Simulation summary

GaZnCu<sub>3</sub> [Cmcm] by r2SCAN -> computed electronic band gap 0.00 eV
SnY<sub>3</sub>Se<sub>6</sub> [Cmc2<sub>1</sub>] by r²SCAN+rVV10 -> average Bader volume per Y atom 15.4 Å^3, average Bader volume per Sn atom 22.8 Å^3, average Bader volume per Se atom 32.6 Å^3